DFT results

Within r2SCAN+rVV10, a surface Ta atom (bonded to 3 N, and to Cl of the adsorbate; level with the adsorbate-free surface's top heavy atom; one of 2 alike) beside reacted SiMe3Cl (split into C2H6Si (on Ta), CH3 (on Ta) and Cl (on Ta)) on bare θ-TaN(0001), ending in Ta (coverage 1.12 per nm²) (remark: the surface is metastable, as it has a lower form; other products may be lower) is found to have a minimum bond distance r_min(Ta–N) of 2.22 Å, a maximum Ta–N bond length of 2.27 Å and a surface–adsorbate Ta–Cl bond length of 2.58 Å.